First-principles data

* tetragonal Ti2WCu in P4/mmm: EAM (force field) (remark: doubtful: it relaxed to a cell whose proportions differ from the given one's by over 8%) shear modulus (VRH average) 65.68 GPa, Young's modulus E in the Hill approximation 173.2 GPa, second-order elastic constant C11 220.4 GPa, second-order elastic constant C12 128.0 GPa, second-order elastic constant C13 134.2 GPa, second-order elastic constant C33 199.3 GPa
* tetragonal MgAg2TiS4 in I-4: PET-OMAD-S (machine-learned potential) shear modulus (VRH average) 14.24 GPa, Young's modulus E in the Hill approximation 39.74 GPa, second-order elastic constant C11 77.09 GPa, second-order elastic constant C12 57.18 GPa, second-order elastic constant C13 56.52 GPa, second-order elastic constant C33 75.95 GPa
* triclinic LaPd8In2 in P-1: PET-OMat-S (machine-learned potential) shear modulus (VRH average) 29.89 GPa, Young's modulus E in the Hill approximation 82.52 GPa, VRH Poisson's ratio 0.380, longitudinal wave speed cL in a polycrystal 3.852 km/s, vt (polycrystal) 1.694 km/s, Debye temperature from elastic constants 218.6 K
* Sn5Te6 in C2/m: MACE-MPA-0 (machine-learned potential) shear modulus (VRH average) 15.72 GPa, Young's modulus E in the Hill approximation 39.21 GPa, VRH Poisson's ratio 0.247, longitudinal wave speed cL in a polycrystal 2.755 km/s, vt (polycrystal) 1.597 km/s, Debye temperature from elastic constants 164.1 K